Computed values

silver gold oxide (AgAuO2) (space group #12) was studied in r2SCAN, where its shear modulus equals 15 GPa and its Young's modulus equals 41 GPa.

Within r2SCAN+rVV10, intermetallic ZrCu8In3 (space group #160) is found to have a shear modulus of 56 GPa and a Young's modulus of 149 GPa.

zinc cobalt vanadium oxide (Zn2CoV2O8) (space group #64) was studied in r2SCAN+U, where its shear modulus equals 56 GPa and its Young's modulus equals 146 GPa.

Hf3InO (space group Cmcm) was studied in r2SCAN, where its shear modulus equals 61 GPa and its Young's modulus equals 160 GPa.

Within r2SCAN, GaCuTeS (space group #9) is found to have a shear modulus of 33 GPa and a Young's modulus of 85 GPa.

gadolinium scandium oxide (GdScO3) (space group #185) was studied in r2SCAN, where its shear modulus equals 73 GPa and its Young's modulus equals 189 GPa.

Within r2SCAN+rVV10, Sc5GeTe4 (space group #166) is found to have a shear modulus of 40 GPa and a Young's modulus of 100 GPa.

tantalum molybdenum oxide (Ta12MoO33) (space group #5) was studied in r2SCAN+rVV10, where its shear modulus equals 79 GPa and its Young's modulus equals 209 GPa.

Within r2SCAN+rVV10, Zr2Se3 (space group C2/m) is found to have a shear modulus of 44 GPa and a Young's modulus of 110 GPa.

Within r2SCAN, BaPb3 (space group R-3m) is found to have a shear modulus of 16 GPa and a Young's modulus of 42 GPa.

Ta2Cr (space group I4/mmm) was studied in r2SCAN+rVV10, where its shear modulus equals 73 GPa and its Young's modulus equals 197 GPa.

CsPrHgTe3 (space group Cmcm) was studied in r2SCAN+rVV10, where its shear modulus equals 13 GPa and its Young's modulus equals 32 GPa.